DFT results

PBE+D3(BJ) gives 3R-WS2 (R3m) (-4.5% biaxial strain in the (0001) plane) a strain normal to the (0001) plane of 2.331 %.

r2SCAN+D3(BJ) predicts that cubic HgI (#225) has a density of states within about 0.2 eV of the Fermi level of 0.586 states/eV per atom, a mean Fermi velocity of 6.814 10⁵ m/s and an energy relative to the I4/mmm structure of 206.1 meV/atom.